Crystal, Symmetry, Case, Theory, Volume per atom [Å^3/atom]
InGaAlN3, P3m1, +1.5% biaxial strain in the (0001) plane, DFT (PBEsol), 12.6
Sn2SO5, C2/m, -, DFT (PBEsol), 14.6
Al10WTa, P312, -, MACE-MPA-0 (machine-learned potential), 15.4
Ni2RuTiSi8, Cmmm, -, DFT (PBEsol), 14.1